First-principles data

r²SCAN run on Yb2LuO2(BO3) (P2/m) finished: net spin moment = 0.01 Bohr magnetons per atom